DFT results

r²SCAN gives Ni$_6$Ge$_3$Sb (Pmc2$_1$) a net spin moment of 0.00 μ_B/atom.

the study of doping limits (r2SCAN, against HSE06's band edges) predicts that ordered K$_{0.75}$Na$_{0.25}$CuSe (P-3m1) has an E$_{pin}$(p-type) − E$_{VBM}$ of -1.37 eV and an n-type Fermi-level limit below E$_C$ of 0.98 eV.

HSE06+D3 gives Y$_2$Te$_3$ (R-3m) an average volume per atom of 32.2 Å³/atom.

r²SCAN gives Co$_5$Ni$_4$ (I4/mmm) a density of 9.22 g cm⁻³, an E$_{compound}$ − E$_{competing}$ phases of 24 meV/atom, a crystal binding energy relative to isolated atoms of 4.69 eV/atom and a DOS(E$_F$) of 0.87 per eV per atom.

r2SCAN+U gives KNi$_2$O$_4$ (R-3m) a formation enthalpy of -1.13 eV/atom.

r²SCAN predicts that SrCa$_4$Ni$_{18}$ (R3m) has a compression modulus of 75 GPa.

r²SCAN predicts that ordered Cs$_{0.5}$Li$_{0.5}$BC$_7$ (Pmma) has a compression modulus of 115 GPa.

r2SCAN+rVV10 gives Th$_{13}$O$_{14}$Te$_{12}$ (P4/nmm) a computed energy gap of 0.60 eV.

r2SCAN+U gives Cu3Nb2O8 (P-1) an average volume per atom of 11.5 Å³/atom.

r²SCAN gives Ta$_2$WSb (P4/nmm) a computed energy gap of 0.00 eV.

r2SCAN+U predicts that the Ba$_2$SrFe$_2$TiO$_8$(201) surface (P4/mmm) has a surface energy γ of 1.09 J/m^2.

r2SCANh gives Sr4Ag6MgHg(AsO4)6 (P-1) a net spin moment of 0.00 μ_B/atom.

r²SCAN predicts that GdGa$_{18}$B$_5$N$_{24}$ (P1) has a density of 6.00 g cm⁻³, an E$_{compound}$ − E$_{competing}$ phases of 182 meV/atom and a crystal binding energy relative to isolated atoms of 4.86 eV/atom.

DD-r2SCANH with spin-orbit coupling predicts that MgTiGe3O9 (R-3, #148) has a DD-r2SCANH minimum direct gap minus fundamental gap of 0.21 eV.

r²SCAN predicts that Mn$_9$Cu$_2$Al$_5$ (P4/mmm) (remark: the magnetic order is undecided) has a net spin moment of 0.00 μ_B/atom.

r²SCAN predicts that the Sc$_4$Cu$_7$Be(11-22) surface (P-3m1) has a surface energy γ of 1.61 J/m^2.

r2SCAN+rVV10 gives the VTc$_2$Ga(221) surface (Fm-3m) a WF of 4.45 eV.

RPBE predicts that the Ru$_2$ZnSn(110) surface (P4/mmm) has an adsorption energy of atomic hydrogen at the GGA-RPBE level of -0.48 eV, an OH adsorption energy using the revised PBE functional of Hammer, Hansen and Nørskov of 0.15 eV and an E$_{ads}$(H) − E$_{ads}$(OH) (RPBE) of -0.63 eV.

r²SCAN gives CoAl5 (I4/mcm) an average volume per atom of 15.3 Å³/atom.

r²SCAN gives the ScNi$_3$Cu$_2$(10-11) surface (R3m) (spin-paired calculation) a surface energy γ of 2.00 J/m^2.

HSE06 gives Ag$_3$Al$_5$S$_9$ (Cc) a computed energy gap of 2.97 eV.

r²SCAN gives CuGaSi$_2$As$_4$ (I-42m) a shear modulus of 50 GPa and an E of 124 GPa.

r²SCAN gives Ta$_{17}$Zn$_5$ (P2/m) a net spin moment of 0.00 μ_B/atom.

r²SCAN predicts that Cu2ZnSe2 (P-4m2) has a density of 6.18 g cm⁻³, an E$_{compound}$ − E$_{competing}$ phases of 146 meV/atom and a crystal binding energy relative to isolated atoms of 3.15 eV/atom.